BaCaMgAsP in Cmc21 by r²SCAN+rVV10 => spontaneous polarisation 16.0 μC/cm², switching barrier upper bound 49.3 meV/atom, polar well depth upper bound 49.3 meV/atom, ideal switching field upper bound 29.9 MV/cm, non-polar reference's energy above the crystal 49.3 meV/atom
Cu3AuS2 in P1 by r²SCAN => spontaneous polarisation 18.6 μC/cm², switching barrier upper bound 55.5 meV/atom, polar well depth upper bound 43.4 meV/atom, ideal switching field upper bound 119 MV/cm, non-polar reference's energy above the crystal 43.4 meV/atom
C₁₂H₈Br₂N₄Ni in Fdd2, no. 43 by r²SCAN+rVV10 => spontaneous polarisation 0.0 μC/cm², switching barrier upper bound 0.4 meV/atom, polar well depth upper bound 0.4 meV/atom, non-polar reference's energy above the crystal 0.4 meV/atom
La2Ti2O7 in P21 by r²SCAN => spontaneous polarisation 28.7 μC/cm², switching barrier upper bound 8.6 meV/atom, polar well depth upper bound 7.1 meV/atom, ideal switching field upper bound 12.2 MV/cm, non-polar reference's energy above the crystal 7.1 meV/atom [measured: spontaneous polarisation 5 μC/cm² (single crystal, 298 K, loop not fully saturated, D-E hysteresis loop)]
MgP₂ in Pna2₁, no. 33 by r²SCAN => spontaneous polarisation 30.3 μC/cm², switching barrier upper bound 182 meV/atom, polar well depth upper bound 182 meV/atom, ideal switching field upper bound 67.5 MV/cm, non-polar reference's energy above the crystal 182 meV/atom
BaCaTi₂O₆ in Amm2, no. 38 by r²SCAN => spontaneous polarisation 78.8 μC/cm², switching barrier upper bound 18.7 meV/atom, polar well depth upper bound 18.7 meV/atom, ideal switching field upper bound 5.5 MV/cm, non-polar reference's energy above the crystal 18.7 meV/atom
CaBi2Ta2O9 in Cmc21 by r²SCAN => spontaneous polarisation 41.4 μC/cm², switching barrier upper bound 12.5 meV/atom, polar well depth upper bound 12.5 meV/atom, ideal switching field upper bound 5.5 MV/cm, non-polar reference's energy above the crystal 12.5 meV/atom
lithium zinc germanate in Pmn2₁, no. 31 by r²SCAN => spontaneous polarisation 90.7 μC/cm², switching barrier upper bound 91.7 meV/atom, polar well depth upper bound 91.7 meV/atom, ideal switching field upper bound 37.2 MV/cm, non-polar reference's energy above the crystal 91.7 meV/atom
Sr₂AlTiS₅ in Cmc2₁, no. 36 by r²SCAN => spontaneous polarisation 34.1 μC/cm², switching barrier upper bound 152 meV/atom, polar well depth upper bound 152 meV/atom, ideal switching field upper bound 80.1 MV/cm, non-polar reference's energy above the crystal 152 meV/atom
tetragonal barium titanate by r²SCAN => spontaneous polarisation 40.0 μC/cm², switching barrier upper bound 6.7 meV/atom, polar well depth upper bound 6.7 meV/atom, ideal switching field upper bound 3.2 MV/cm, non-polar reference's energy above the crystal 6.7 meV/atom [measured: spontaneous polarisation 26 μC/cm²]
Zn₃Al₂S₆ in R3, no. 146 by r²SCAN => spontaneous polarisation 62.6 μC/cm², switching barrier upper bound 118 meV/atom, polar well depth upper bound 118 meV/atom, ideal switching field upper bound 38.8 MV/cm, non-polar reference's energy above the crystal 118 meV/atom
Nb₂P₄O₁₅ in P2₁, no. 4 by r²SCAN => spontaneous polarisation 0.5 μC/cm², switching barrier upper bound 1.2 meV/atom, polar well depth upper bound 1.2 meV/atom, non-polar reference's energy above the crystal 1.2 meV/atom
Zn₂Al₂S₅ in P2₁, no. 4 by r²SCAN => spontaneous polarisation 65.6 μC/cm², switching barrier upper bound 192 meV/atom, polar well depth upper bound 192 meV/atom, ideal switching field upper bound 41.9 MV/cm, non-polar reference's energy above the crystal 192 meV/atom
K5InMo4O16 in C2/c by r²SCAN => spontaneous polarisation 0.0 μC/cm²
LiNbO3-type MgTiO3 in R3c by r²SCAN => spontaneous polarisation 109 μC/cm², switching barrier upper bound 105 meV/atom, polar well depth upper bound 105 meV/atom, ideal switching field upper bound 23.8 MV/cm, non-polar reference's energy above the crystal 105 meV/atom
CdCN₃H₆I₃ in Cc, no. 9 by r²SCAN+rVV10 => spontaneous polarisation 9.2 μC/cm², switching barrier upper bound 3.7 meV/atom, polar well depth upper bound 2.1 meV/atom, ideal switching field upper bound 14.7 MV/cm, non-polar reference's energy above the crystal 2.1 meV/atom
lanthanum disulfide in Pnma, no. 62 by r²SCAN => spontaneous polarisation 0.0 μC/cm²
CaZn₇O₈ in P3m1, no. 156 by r²SCAN => spontaneous polarisation 79.4 μC/cm², switching barrier upper bound 53.0 meV/atom, polar well depth upper bound 53.0 meV/atom, ideal switching field upper bound 17.8 MV/cm, non-polar reference's energy above the crystal 53.0 meV/atom
InAl₂N₃ in Cmc2₁, no. 36 by r²SCAN => spontaneous polarisation 122 μC/cm², switching barrier upper bound 194 meV/atom, polar well depth upper bound 194 meV/atom, ideal switching field upper bound 38.6 MV/cm, non-polar reference's energy above the crystal 194 meV/atom
C12A7 in I4̄, no. 82 by r²SCAN => spontaneous polarisation 0.0 μC/cm²
silver phosphate in Pmn2₁, no. 31 by r²SCAN => spontaneous polarisation 3.6 μC/cm², switching barrier upper bound 17.1 meV/atom, polar well depth upper bound 17.1 meV/atom, non-polar reference's energy above the crystal 17.1 meV/atom
Pb₃TiO₆ in Cmc2₁, no. 36 by r²SCAN => spontaneous polarisation 14.5 μC/cm², switching barrier upper bound 31.5 meV/atom, polar well depth upper bound -22.7 meV/atom, ideal switching field upper bound 144 MV/cm, non-polar reference's energy above the crystal 31.5 meV/atom
SrCaTi₂O₆ in Pmc2₁, no. 26 by r²SCAN => spontaneous polarisation 28.0 μC/cm², switching barrier upper bound 3.3 meV/atom, polar well depth upper bound 3.3 meV/atom, ideal switching field upper bound 2.5 MV/cm, non-polar reference's energy above the crystal 3.3 meV/atom
Ca₂LaNbO₆ in R3, no. 146 by r²SCAN => spontaneous polarisation 68.3 μC/cm², switching barrier upper bound 47.2 meV/atom, polar well depth upper bound 30.1 meV/atom, ideal switching field upper bound 27.1 MV/cm, non-polar reference's energy above the crystal 30.1 meV/atom